Simulation summary

| crystal | symmetry | system | method | result |
|---|---|---|---|---|
| CaLa2SnN | P4/mmm | - | LDA | volume 24 Å³/atom |
| YCd2AsO6 | R3 | on the lattice of YCd2SbO6 | r²SCAN | mean distance to the nearest neighbour 2.006 Å; mean distance from the As site to its 6 nearest neighbours 1.892 Å |